formula & space group & case & functional & remark & result \\
\hline
gaseous InC6H13O3 in the saturated vapor over solid In2(C4H7O3)2(Me)4 (C4H7O3 has SMILES COC(=O)C(C)[O-]) & - & molecular crystal, space group P21 & r2SCAN-D4//rev-vdW-DF2 & the same calculation in rev-vdW-DF2 missed its lab check on differences between like compounds; melting and decomposition are ignored; this method overstates metal-organics' vapor pressures, on average over tenfold & gas-phase mole fraction at the 1 Torr saturation temperature 1.2e-05 \\
baddeleyite (ZrO$_2$) & - & ruthenium dopant on a zirconium site, charge -3, spin 1/2, about C1 symmetry, nucleus: Zr with 7 O at 1.98 to 2.30 Å, 3.65 Å from the atom with the most spin & PBEsol on HSE06 geometries & not checked against measurements; this charge is never the stable one; the sign means little, as η is near 1 & ⁹¹Zr quadrupole coupling constant C$_Q$ -34.4 MHz \\
α-cristobalite SiO$_2$(101) surface with a single-silanol density of 4.9 nm⁻² & - & reaction O-Ni(C5H5)* + H2O + H2O → O-Ni(OH)* + CpH + H2O (co-reactant's ligand exchange; following O-H* + NiCp2 → O-Ni(C5H5)* + CpH; the grafted Ni is bonded to one O of the surface), slab model with a 1.63 nm² lateral cell & transition-state theory on rev-vdW-DF2//r2SCAN+rVV10 & r2SCAN+rVV10 missed its lab check on barriers; a higher saddle may lie on the way; a spin crossing wasn't calculated; the path was followed in a higher electronic state; the products lie above the transition state & base-10 logarithm of the rate constant (s⁻¹) at 100 °C, with the adsorbed state as the initial state -4.1; base-10 logarithm of the rate constant (s⁻¹) at 200 °C, with the adsorbed state as the initial state -0.7; base-10 logarithm of the rate constant (s⁻¹) at 300 °C, with the adsorbed state as the initial state 1.4; base-10 logarithm of the rate constant (s⁻¹) at 400 °C, with the adsorbed state as the initial state 3.0 \\
Ir(111), with a quarter layer of O in fcc hollows (2×2) & - & C atom (in C2H7NSi; bonded to 3 H and N; one of 2 alike) of reacted SiH3(NMe2) (split into C2H7NSi (on Ir and O), H (on Ir) and OH (with O from the slab, with no bond to the surface)), coverage 0.98 per nm² & r2SCAN ΔSCF on r2SCAN+rVV10 geometries & not checked against measurements; other products may be lower & core-level C 1s binding-energy shift (relative to C bonded to 3 H and N in gaseous SiH3(NMe2), after adding the adsorbate-free surface's work function) -0.96 eV; initial-state part of the C 1s shift (relative to C bonded to 3 H and N in gaseous SiH3(NMe2), after adding the adsorbate-free surface's work function) 1.32 eV; final-state (screening) part of the C 1s shift (relative to C bonded to 3 H and N in gaseous SiH3(NMe2), after adding the adsorbate-free surface's work function) -2.28 eV \\
gaseous SeBr & - & name: selenium monobromide & binary-encounter-Bethe (BEB) theory on G0W0 levels//ωB97X-D3(BJ) & not checked against measurements & Maxwellian EII rate coefficient at kT_e = 2 eV 4.2e-16 m³/s; Maxwellian EII rate coefficient at kT_e = 3 eV 3e-15 m³/s; Maxwellian EII rate coefficient at kT_e = 5 eV 1.7e-14 m³/s; Maxwellian EII rate coefficient at kT_e = 10 eV 7.6e-14 m³/s \\
hydroxylated α-Al2O3(0001), with 5.1 terminal OH and 5.1 bridging OH per nm² & - & reaction O-H* + WF6 → O-WF5* + HF (first ligand exchange), 1.37 nm² cell & transition-state theory on r2SCAN+rVV10 & this method missed its lab check on barriers; a lower path may exist & log10 of the reaction rate per free site (s⁻¹) from the gas phase at 1 Torr and 200 °C 3.0; log10 of the reaction rate per free site (s⁻¹) from the gas phase at 1 Torr and 300 °C 2.6; log10 of the reaction rate per free site (s⁻¹) from the gas phase at 1 Torr and 400 °C 2.4; log_10 k(100 °C) for barrier crossing by the adsorbed reactant (k in s⁻¹) 3.0; log_10 k(200 °C) for barrier crossing by the adsorbed reactant (k in s⁻¹) 5.1; log_10 k(300 °C) for barrier crossing by the adsorbed reactant (k in s⁻¹) 6.5 \\
Mg1 O1 & - & iron dopant on a magnesium site, charge +1, spin 5/2, about Oh symmetry, nucleus: Fe with 6 O at 2.05 Å, part of the defect and with the most spin & hybrid DFT (HSE06) & - & local spin population from Voronoi analysis 4.268 electrons; N$_s$↑ − N$_s$↓ in the atom's PAW sphere 0.011 electrons; p-projected spin magnetization within the atom's PAW sphere 0.015 electrons; integrated d spin density inside the atomic PAW sphere 4.206 electrons \\
amorphous oxide with a metal composition of In:Ga:Zn = 3:2:1 & - & O atom (bonded to 1 In and 2 Ga; 2.93 Å from the defect) at interstitial H (charge +1; as a hydroxyl; nearest metals Ga at 2.5 Å, In at 2.6 Å, In at 2.8 Å, In at 3.1 Å and In at 3.3 Å) & HSE06 on r2SCAN geometries & such values missed their lab check; a learned potential made the glass & ¹⁷O quadrupole coupling C_Q (eQV_zz/h) 3.85 MHz \\
interface-adjacent O interstitial in the Al$_2$SiO$_5$/GaN(0001) heterostructure & - & 0.0 Å into the amorphous Al2SiO5 from interface 2, the N face, (000-1), of GaN against Al2SiO5, bonded to 1 Al + 3 Ga at charge +2, bonded to 1 Ga + 2 Si at charge -2 & hybrid DFT (HSE06) & one site in one model; includes a wider rearrangement of the stack; the defect moves or rebonds away from this site; its depth differs with its charge; this method missed its lab check & (+2/0) charge transition level above the VBM of GaN 1.52 eV; E$_C$ − E$_t$ (+2/0, GaN) 1.69 eV; ε(+2/0) − E$_{VBM}$, a-Al$_2$SiO$_5$ 2.46 eV; E$_{CBM}$(a-Al$_2$SiO$_5$) − ε(+2/0) 3.25 eV \\
oxidative attack of aqueous H$_2$O$_2$, together with HCl, on the Si–Ge bond of the SiGe model cluster Si(GeH$_3$)$_2$(OH)-GeH$_3$ & - & 1 mol dm⁻³ preassociated etchant, 3 further water molecules treated explicitly, oxidation in more than one elementary step & PBE0-D3(BJ)/SMD//B3LYP-D4 & this method missed its lab check; in ωB97M-V/SMD it lies below a neighboring minimum, so is no barrier from that side & ΔG at 25 °C from the separated reactants to the first transition state (Si–O bond formation with hydrogen transfer) 58.4 kJ mol⁻¹ \\
bromellite (BeO) & - & vacancy on the oxygen sublattice, spin state with total moment 0 μB for defect charge +2 and 1 μB for defect charge +1 & HISS & such barriers missed their lab check, and real ones can be far lower & non-radiative electron-capture barrier by Marcus theory, starting from charge state +2 1.90 eV; classical barrier to hole trapping by the defect in charge state +1, from configuration-coordinate curves 0.88 eV; Marcus-theory energy barrier to hole capture, initial charge +1 0.83 eV \\
reaction Rh(EtCp)(chd)* + O* → Rh(EtCp)* + cyclo[CH(O)CHCH2CH2CHCH]* on Rh(100) & - & chd: 1,3-cyclohexadiene & optB88-vdW//rev-vdW-DF2 & the same calculation in rev-vdW-DF2 missed its lab check; the path may rise further; only an estimate, as no saddle converged & E$_{TS}$ − E$_{IS}$, with the reactants adsorbed separately as the initial state 0.54 eV \\
Si & - & substitutional platinum next to oxygen at an interstitial site, spin state with total moment 1 μB for defect charge +1 and 0 μB for defect charge 0 & hybrid DFT (HSE06) & - & offset ΔQ of the potential energy curve minima for charge states +1 and 0 1.73 amu^½ Å; maximum atomic displacement between charge states +1 and 0 0.10 angstrom \\
aqueous cleavage of the Ge-H bond of Ge(GeH3)3-H (a cluster model of germanium) by acid hydrolysis with H3O⁺ & - & reactants plus 3 explicit H2O, etchant conc. 1 M, direct non-adduct route & LC-ωPBE-D3(BJ)/SMD//B3LYP-D4 & this method missed its lab check; ωB97M-V's barriers for Ge and SiGe are far above those from measured etch rates & largest free energy barrier at 25 °C measured from the reactants or any preceding minimum 149.6 kJ mol⁻¹; log10 of the reaction rate per bond in 1/s from the Eyring equation at 25 °C with 1 M etchant -13.4 \\
Al3 Sc1 & Pm$\bar{3}$m & L1₂ structure, shear on (001) along [110], all other stresses relaxed & DFT (r2SCAN) & - & strain normal to the shear plane at 1.4% shear strain 0.0 %; strain normal to the shear plane at 3.5% shear strain 0.1 %; strain normal to the shear plane at 7% shear strain 0.4 %; strain normal to the shear plane at 10.5% shear strain 1.1 %; strain normal to the shear plane at 14% shear strain 2.2 %; strain normal to the shear plane at 17.5% shear strain 4.1 % \\
Ga1 N1 & - & tantalum at an interstitial site, charge +3, atom: Ta with 5 N at 1.97 to 2.72 Å and 1 Ga at 2.42 Å, part of the defect & HSE06 ΔSCF on r2SCAN geometries & such values missed their lab check, which had only other elements; metastable, as the same atoms form a lower defect; the frozen core may make Ta's shifts 10 to 20% too large & ΔE$_B$(Ta 4f) relative to Ta_Ga (q = +2) -0.52 eV \\
α-Ga$_2$O$_3$ (R-3c) with Cl/(Cl+O) = 4.17% (2.6×10²¹ cm⁻³) & - & periodically repeated neutral dopants, lattice constants fixed at the undoped r2SCAN values, no SOC & LAK on r2SCAN geometries & not checked against measurements & ΔE$_V$ on doping (host-core aligned) -0.036 eV; retained spectral weight at the valence band maximum (VBM) 93 %; proportion of the VBM wavefunction residing on Cl 2.7 %; conduction-band shift ΔE$_c$ relative to the undoped crystal, aligned at the host cores 0.033 eV; spectral weight P$_{Km}$(k) of the conduction band edge state 97 %; Cl share of the CB edge 1.7 % \\
the reaction SiH4* → SiH3* + H* on Ru(10-15) precovered with 1.8 acac per nm² & - & 1.69 nm² cell, acac: acetylacetonate & optB88-vdW//rev-vdW-DF2 & the same calculation in rev-vdW-DF2 missed its lab check on clean surfaces' barriers; an adsorbed state may be short-lived; it may split as it lands & energy barrier for the surface reaction from the adsorbed initial state 0.00 eV \\
the reaction TaCpN* → Ta(Cp)* + N* on N-terminated ε-TaN(10-11) & - & - & r2SCAN+rVV10//rev-vdW-DF2 & the same calculation in rev-vdW-DF2 missed its lab check; the saddle has no imaginary mode on a rigid slab & energy barrier for the surface reaction from the adsorbed initial state 1.09 eV \\
Zn_4 cluster on TiN(111) with NH at 100% of the next-layer N sites & - & lowest-lying isomer found, unreacted with the support & DFT (PBEsol) & the same calculation in r2SCAN+rVV10 missed its lab check; an idealized termination & −E$_{form}$ per atom of the adsorbed cluster, relative to isolated adatoms (positive = stable) 0.42 eV; E$_{form}$ per atom (vs. bulk metal) 1.03 eV; E$_b$ = (E$_{slab}$ + n E$_{atom}$ − E$_{cluster}$/slab)/n 0.55 eV \\
amorphous In-Zn oxide (In:Zn = 1:5) & - & Zn atom (bonded to 4 O; 2.61 Å from the defect) at interstitial H (charge -1; as H on metal; nearest metals Zn at 1.7 Å, Zn at 1.7 Å, Zn at 2.6 Å, In at 2.6 Å and In at 3.3 Å) & DFT (r2SCAN) & such values missed their lab check; a learned potential made the glass; usually not the lowest form at this charge & nuclear quadrupole coupling constant C_Q of ⁶⁷Zn 18.5 MHz; asymmetry parameter of the nuclear quadrupole interaction 0.75 \\
pristine Mo(110) & - & band of the antisymmetric C-H stretch of CH3 bonded to N (2 modes per cell) at the reacting site after the step NMe2* → NMe* + CH3* (earlier: NMe2 is adsorbed alone), computational cell 1.1 nm² in area & r2SCAN+rVV10 & such values missed their lab check in r2SCAN+rVV10; the product may have lower forms & position of the band's lowest-lying mode in the harmonic approximation 3043 cm^-1; upper end of the band's harmonic frequency range 3049 cm^-1 \\
amorphous In-Ga-Zn oxide (In:Ga:Zn = 1:4:1) & - & nearest metal to an H on metal at an O vacancy holding two H (charge 0) & LAK ΔSCF on r2SCAN geometries & not checked against measurements; a learned potential made the glass; some sites include a lasting rearrangement of the glass & average Ga 2p chemical shift at 11 gallium sites from the mean gallium binding energy in the defect-free film -0.14 eV; minimum Ga 2p core-level binding-energy shift over 11 Ga sites (relative to the Ga mean in the defect-free film) -0.52 eV; Ga 2p core-level binding energy shift relative to the Ga average in the defect-free film (maximum over 11 sites where the atom is Ga) 0.14 eV; intersite spread in the chemical shift of the Ga 2p photoelectron binding energy (1σ, restricted to the 11 sites where that atom is Ga) 0.19 eV \\
gaseous Ge(OH)(OiPr) & - & name: hydroxo(isopropoxo)germanium & G0W0@ωB97X-D3(BJ)//ωB97X-D3(BJ) & - & binding energy of occupied level 13, counted from the highest, with levels of like energy grouped 18.0 eV; binding energy of occupied level 14, counted from the highest, with levels of like energy grouped 19.5 eV \\